Simulation summary

Cd incorporated on the Au sublattice (CdAu) (6-fold site) in In₂AuNi₂ [P3m1] (1 in 6) was studied in r2SCAN, where its electronic density of states near the Fermi level (within about 0.4 eV) equals 0.527 states/eV per atom. Within AM05, Zn incorporated on the Al sublattice (ZnAl) (next to 4 Co and 4 Ni) in Al₄Ni₃Co [Pmmm] (1 in 16) is found to have an electronic density of states near the Fermi level (within about 0.4 eV) of 0.517 states/eV per atom. Within WC, MgLa2Al7 [P-4m2] is found to have an electronic density of states near the Fermi level (within about 0.4 eV) of 0.467 states/eV per atom. A neutral In antisite on the Sr site (InSr) (5-fold site) in SnIn₅Sr₃Ba₂ [P-6m2] (33-atom cell) was studied in vdW-DF3-opt1, where its electronic density of states near the Fermi level (within about 0.4 eV) equals 0.523 states/eV per atom. A neutral Ru antisite on the Sc site (RuSc) in RhRuNbSc [F-43m] (32-atom cell) was studied in r2SCAN+SOC, where its electronic density of states near the Fermi level (within about 0.4 eV) equals 0.707 states/eV per atom. A neutral Al antisite on the Sb site (AlSb) in AlInPSb [P3m1] (36-atom cell) was studied in PBEsol, where its electronic density of states near the Fermi level (within about 0.4 eV) equals 0.144 states/eV per atom. W₇Ta [Pm-3] was studied in r2SCAN, where its electronic density of states near the Fermi level (within about 0.4 eV) equals 0.526 states/eV per atom. A neutral Pt antisite on the Ir site (PtIr) (4-fold site) in Ga₄PtIr₃Sr₂ [P-4m2] (30-atom cell) was studied in PBEsol, where its electronic density of states near the Fermi level (within about 0.4 eV) equals 0.397 states/eV per atom. Li₃Co₂Hf₃ [P-62m] was studied in r2SCAN, where its electronic density of states near the Fermi level (within about 0.4 eV) equals 0.685 states/eV per atom. Within HSEsol, Si substituting for Ga in NbPt9Ga2 [P4/mmm] (1 in 4) is found to have an electronic density of states near the Fermi level (within about 0.4 eV) of 0.267 states/eV per atom. Within r2SCAN, Ni substituting for Pd (site 2 of 3) in Zr3Pd4 [R-3] (1 in 16) is found to have an electronic density of states near the Fermi level (within about 0.4 eV) of 0.720 states/eV per atom. Within HSEsol, W4MoGe5Si5 [P1] is found to have an electronic density of states near the Fermi level (within about 0.4 eV) of 0.098 states/eV per atom. Within GFN1-xTB (tight binding), As incorporated on the Se sublattice (AsSe) in Mo₃TaS₇Se [P3m1] (1 in 4) is found to have an electronic density of states near the Fermi level (within about 0.4 eV) of 0.359 states/eV per atom. Within HSE06, a neutral Sn vacancy (VSn) in SnTiMg₂ [P4/mmm] (32-atom cell) is found to have an electronic density of states near the Fermi level (within about 0.4 eV) of 0.487 states/eV per atom. Ti₅Sc₃N₈ [R-3m] was studied in HSE12s, where its electronic density of states near the Fermi level (within about 0.4 eV) equals 0.263 states/eV per atom. A neutral Rh vacancy (VRh) (11-fold site) in Rh₆SrSbAs₃ [P-6m2] (33-atom cell) was studied in r2SCAN+SOC, where its electronic density of states near the Fermi level (within about 0.4 eV) equals 0.475 states/eV per atom. Within HSE06, a neutral In antisite on the Mg site (InMg) (next to 1 Ga, 8 In and 3 Mg) in GaIn₅Mg₄ [P-1] (30-atom cell) is found to have an electronic density of states near the Fermi level (within about 0.4 eV) of 0.346 states/eV per atom. Neutral N at an interstitial site (Nᵢ) in Al₂CuMo [Cmmm] (32-atom cell) was studied in r2SCAN+rVV10, where its electronic density of states near the Fermi level (within about 0.4 eV) equals 0.346 states/eV per atom. Within vdW-DF, Ir₃Ba₂O₈ [C2/m] (remark: doubtful: the average over energy may be far from the value at the Fermi level itself, and can even change the other way) is found to have an electronic density of states near the Fermi level (within about 0.4 eV) of 0.468 states/eV per atom. A neutral La vacancy (VLa) in ZrLaGe [I4/mmm] (30-atom cell) was studied in vdW-DF-cx, where its electronic density of states near the Fermi level (within about 0.4 eV) equals 1.152 states/eV per atom. Within LDA+SOC, Pb incorporated on the Ti sublattice (PbTi) in cubic Laves phase Co₂Ti (1 in 8) is found to have an electronic density of states near the Fermi level (within about 0.4 eV) of 1.434 states/eV per atom. A neutral Zn vacancy (VZn) (site 1 of 2) in Zn₂Sr₃Ba [C2/m] (36-atom cell) was studied in PBEsol, where its electronic density of states near the Fermi level (within about 0.4 eV) equals 1.246 states/eV per atom. Within LDA, a neutral Ar interstitial in Sc2FeAl4Si2 [I4/mmm] (36-atom cell) is found to have an electronic density of states near the Fermi level (within about 0.4 eV) of 0.425 states/eV per atom. CoIrTa₄ [P4/mcc] was studied in r2SCAN+rVV10, where its electronic density of states near the Fermi level (within about 0.4 eV) equals 0.809 states/eV per atom. B incorporated on the N sublattice (BN) (next to 4 Ti and 2 Zr) in MoTi₂ZrN₂ [P2/m] (1 in 8) was studied in vdW-DF3-opt1, where its electronic density of states near the Fermi level (within about 0.4 eV) equals 0.642 states/eV per atom. MnCo2 [Fd-3m] was studied in HSE06, where its electronic density of states near the Fermi level (within about 0.4 eV) equals 0.361 states/eV per atom, its DOS spin polarization near EF equals -38.79 % and its largest single-site spin moment (m_max) equals 4.105 Bohr magnetons. Within r2SCAN+D3(BJ), a neutral Pt vacancy (VPt) (next to 6 Ir and 6 Pt) in Pt₅Ir₄ [I4/mmm] (27-atom cell) is found to have an electronic density of states near the Fermi level (within about 0.4 eV) of 1.227 states/eV per atom. AlNiCu₂Te₄ [I-42m] was studied in BEEF-vdW, where its electronic density of states near the Fermi level (within about 0.4 eV) equals 0.746 states/eV per atom and its Cu₃AlTe₄–Ni₃AlTe₄ mixing energy (I-42m endmembers as reference) equals 5.941 meV/atom. Within HSE12+SOC, IrTi₃O [Cmcm] is found to have an electronic density of states near the Fermi level (within about 0.4 eV) of 0.402 states/eV per atom. Mg2ScZn [F-43m] was studied in LDA, where its electronic density of states near the Fermi level (within about 0.4 eV) equals 0.443 states/eV per atom. A neutral B vacancy in Ba2Ir2BGe2 [C2/m] (28-atom cell) was studied in PBEsol, where its electronic density of states near the Fermi level (within about 0.4 eV) equals 0.386 states/eV per atom. Within HSE06, a neutral Ge antisite on the Si site (GeSi) in Cu₂Zr₂GeSiP₂ [P-4m2] (32-atom cell) is found to have an electronic density of states near the Fermi level (within about 0.4 eV) of 0.113 states/eV per atom.